1. Fe2Ga3 (space group P-3m1): PET-OMat-S (machine-learned potential) Hill shear modulus 43.80 GPa, modulus of elasticity (Hill average) 114.9 GPa, second-order elastic constant C11 153.6 GPa, second-order elastic constant C12 87.55 GPa, second-order elastic constant C13 45.15 GPa, second-order elastic constant C33 261.7 GPa
2. cubic PdBaF6 (space group No. 225): DFT-PBEsol Hill shear modulus 14.80 GPa, modulus of elasticity (Hill average) 39.95 GPa, second-order elastic constant C11 110.4 GPa, second-order elastic constant C12 11.22 GPa, second-order elastic constant C44 4.50 GPa
3. monoclinic Y5Ge2O12 (space group No. 12): MACE-MPA-0 (machine-learned potential) Hill shear modulus 60.73 GPa, modulus of elasticity (Hill average) 160.3 GPa, Hill-averaged Poisson ratio 0.320, polycrystalline longitudinal sound velocity 6.675 km s⁻¹, vt (polycrystal) 3.438 km s⁻¹, Debye temperature from elastic wave velocities 483.8 K
4. monoclinic Al8CdCaO14 (space group No. 5): DFT-PBEsol Hill shear modulus 43.74 GPa, modulus of elasticity (Hill average) 117.7 GPa, highest phonon frequency at q = 0 for the cell used in the calculation 907.2 cm⁻¹, energy of mixing ΔE_mix (reference states: CaAl4O7 and CdAl4O7, both in space group C2/c) 1.786 meV/atom, Hill-averaged Poisson ratio 0.346, polycrystalline longitudinal sound velocity 7.462 km s⁻¹
5. tetragonal ordered PdIn0.5Al0.5 (space group No. 123): MACE-MPA-0 (machine-learned potential) Hill shear modulus 34.33 GPa, modulus of elasticity (Hill average) 94.02 GPa, second-order elastic constant C11 154.6 GPa, second-order elastic constant C12 106.8 GPa, second-order elastic constant C13 102.3 GPa, second-order elastic constant C33 149.4 GPa
6. tetragonal Co4Si (space group No. 87): MACE-MPA-0 (machine-learned potential) Hill shear modulus 83.82 GPa, modulus of elasticity (Hill average) 222.4 GPa, second-order elastic constant C11 294.3 GPa, second-order elastic constant C12 158.9 GPa, second-order elastic constant C13 179.4 GPa, second-order elastic constant C33 299.5 GPa
7. orthorhombic PbGe5SiC (space group No. 25): PET-OMAD-S (machine-learned potential) Hill shear modulus 37.47 GPa, modulus of elasticity (Hill average) 95.47 GPa, highest phonon frequency at q = 0 for the cell used in the calculation 581.1 cm⁻¹, energy of mixing ΔE_mix (reference states: PbGe5Si2 and PbGe5C2, both in space group Pmm2) 33.33 meV/atom, Hill-averaged Poisson ratio 0.274, polycrystalline longitudinal sound velocity 4.448 km s⁻¹
8. tetragonal ordered InP0.5As0.5 (space group No. 115): PET-OMAD-S (machine-learned potential) Hill shear modulus 27.65 GPa, modulus of elasticity (Hill average) 71.62 GPa, second-order elastic constant C11 102.1 GPa, second-order elastic constant C12 26.18 GPa, second-order elastic constant C13 46.44 GPa, second-order elastic constant C33 81.72 GPa
9. cubic BiNi2 (space group No. 227): SevenNet-0 (machine-learned potential) Hill shear modulus 5.34 GPa, modulus of elasticity (Hill average) 15.76 GPa, second-order elastic constant C11 113.5 GPa, second-order elastic constant C12 100.9 GPa, second-order elastic constant C44 4.78 GPa, Hill-averaged Poisson ratio 0.475
10. HfNb2Mo5 (space group I4/mmm): PET-OMAD-S (machine-learned potential) Hill shear modulus 58.39 GPa, modulus of elasticity (Hill average) 159.8 GPa, second-order elastic constant C11 321.2 GPa, second-order elastic constant C12 141.3 GPa, second-order elastic constant C13 143.1 GPa, second-order elastic constant C33 323.0 GPa
11. orthorhombic ordered Sn0.5Ge2.5C (space group No. 35): PET-OMAD-S (machine-learned potential) Hill shear modulus 45.89 GPa, modulus of elasticity (Hill average) 118.6 GPa, Hill-averaged Poisson ratio 0.292, empirical Vickers hardness estimate 6.930 GPa, polycrystalline longitudinal sound velocity 5.165 km s⁻¹, vt (polycrystal) 2.801 km s⁻¹
12. orthorhombic PbGe2 (space group No. 44): MACE-MPA-0 (machine-learned potential) Hill shear modulus 17.43 GPa, modulus of elasticity (Hill average) 45.93 GPa, Hill-averaged Poisson ratio 0.317, polycrystalline longitudinal sound velocity 3.113 km s⁻¹, vt (polycrystal) 1.611 km s⁻¹, Debye temperature from elastic wave velocities 174.7 K
13. rhombohedral Zr2ZnN (space group No. 160): PET-OMat-S (machine-learned potential) Hill shear modulus 57.56 GPa, modulus of elasticity (Hill average) 146.7 GPa, second-order elastic constant C11 213.7 GPa, second-order elastic constant C12 76.82 GPa, second-order elastic constant C13 59.19 GPa, second-order elastic constant C33 168.2 GPa
14. Ta2SiC (space group R-3m): PET-MAD-S 1.6 (machine-learned potential) (remark: doubtful: the cell is unstable against strain in DFT) Hill shear modulus 80.43 GPa, modulus of elasticity (Hill average) 213.6 GPa, second-order elastic constant C11 291.2 GPa, second-order elastic constant C12 133.8 GPa, second-order elastic constant C13 170.2 GPa, second-order elastic constant C33 349.8 GPa
15. tetragonal Zn2Ba2AsSbF2 (space group No. 99): PET-MAD-S 1.6 (machine-learned potential) Hill shear modulus 26.45 GPa, modulus of elasticity (Hill average) 67.06 GPa, second-order elastic constant C11 99.37 GPa, second-order elastic constant C12 17.92 GPa, second-order elastic constant C13 35.97 GPa, second-order elastic constant C33 59.58 GPa
16. orthorhombic MoW2TaAs4 (space group No. 38): PET-MAD-S 1.6 (machine-learned potential) Hill shear modulus 106.3 GPa, modulus of elasticity (Hill average) 268.0 GPa, Hill-averaged Poisson ratio 0.260, polycrystalline longitudinal sound velocity 5.250 km s⁻¹, vt (polycrystal) 2.989 km s⁻¹, Debye temperature from elastic wave velocities 388.8 K
17. triclinic ordered Y2Se0.5S2.5 (space group No. 2): PET-OMat-S (machine-learned potential) Hill shear modulus 30.21 GPa, modulus of elasticity (Hill average) 75.46 GPa, highest phonon frequency at q = 0 for the cell used in the calculation 297.9 cm⁻¹, energy of mixing ΔE_mix (reference states: Y2Se3 and Y2S3, both in space group C2/c) -3.833 meV/atom, Hill-averaged Poisson ratio 0.249, polycrystalline longitudinal sound velocity 4.934 km s⁻¹
18. tetragonal Lu2N (space group No. 141): PET-OMat-S (machine-learned potential) Hill shear modulus 54.20 GPa, modulus of elasticity (Hill average) 135.4 GPa, second-order elastic constant C11 176.4 GPa, second-order elastic constant C12 60.81 GPa, second-order elastic constant C13 54.18 GPa, second-order elastic constant C33 128.0 GPa
19. monoclinic Au2ThCs2Te4 (space group No. 12): DFT-PBEsol Hill shear modulus 8.13 GPa, modulus of elasticity (Hill average) 21.23 GPa, Hill-averaged Poisson ratio 0.305, polycrystalline longitudinal sound velocity 2.033 km s⁻¹, vt (polycrystal) 1.077 km s⁻¹, Debye temperature from elastic wave velocities 107.7 K
20. tetragonal Ir6TaZr (space group No. 123): PET-MAD-S 1.6 (machine-learned potential) Hill shear modulus 183.2 GPa, modulus of elasticity (Hill average) 442.3 GPa, second-order elastic constant C11 511.0 GPa, second-order elastic constant C12 83.81 GPa, second-order elastic constant C13 157.5 GPa, second-order elastic constant C33 445.8 GPa
21. orthorhombic AuK2Br2Cl2 (space group No. 65): MACE-MPA-0 (machine-learned potential) Hill shear modulus 5.84 GPa, modulus of elasticity (Hill average) 15.12 GPa, highest phonon frequency at q = 0 for the cell used in the calculation 228.6 cm⁻¹, energy of mixing ΔE_mix (reference states: K2AuBr4 and K2AuCl4, both in space group P4/mmm) 2.288 meV/atom, Hill-averaged Poisson ratio 0.295, polycrystalline longitudinal sound velocity 2.382 km s⁻¹
22. Mg2YIr2 (space group I4/mmm): MACE-MPA-0 (machine-learned potential) Hill shear modulus 19.00 GPa, modulus of elasticity (Hill average) 53.50 GPa, second-order elastic constant C11 120.9 GPa, second-order elastic constant C12 73.02 GPa, second-order elastic constant C13 84.13 GPa, second-order elastic constant C33 163.2 GPa
23. hexagonal Pt6MoTa (space group No. 187): SevenNet-0 (machine-learned potential) Hill shear modulus 45.72 GPa, modulus of elasticity (Hill average) 129.0 GPa, second-order elastic constant C11 295.1 GPa, second-order elastic constant C12 209.1 GPa, second-order elastic constant C13 208.7 GPa, second-order elastic constant C33 318.3 GPa
24. tetragonal GaTiZr2 (space group No. 123): SevenNet-l3i5 (machine-learned potential) Hill shear modulus 14.93 GPa, modulus of elasticity (Hill average) 42.80 GPa, second-order elastic constant C11 130.1 GPa, second-order elastic constant C12 81.42 GPa, second-order elastic constant C13 104.3 GPa, second-order elastic constant C33 124.5 GPa